Calculated properties

first intermediate in the aqueous cleavage of the Si-B bond of SiF3-BH3⁻ (a cluster model of boron-doped silicon) by water, 3 further explicit waters, in pure water, associative path; at this point: adduct by ωB97M-V/SMD//B3LYP-D4 -> Si-B Wiberg bond order (bond to the leaving group) 0.95, intrinsic atomic orbital charge on the central Si 1.69 e, intrinsic atomic orbital charge on the leaving B -0.85 e, Si-O Wiberg bond order (new bond) 0.61